Calculated properties

Compound, Symmetry, Method, Remark, Energy of mixing from Cs2K2ZnSb2 and Cs2K2ZnBi2 in the R-3m structure [meV/atom]
Cs2K2ZnBiSb, R3m, PBEsol+D3(BJ), doubtful: it includes the strain energy of another functional's geometry, 0.695